DFT results

| crystal | symmetry | system | observed | method | calculated direct band gap [eV] |
|---|---|---|---|---|---|
| monoclinic Nb2O5 | #10 | - | Nb2O5 (orthorhombic, Pbam): band gap = 3.5 eV | r²SCAN | 2.870 |
| hexagonal MoSeTe | #187 | +1.5% biaxial strain in the (0001) plane | - | GGA-PBEsol | 0.924 |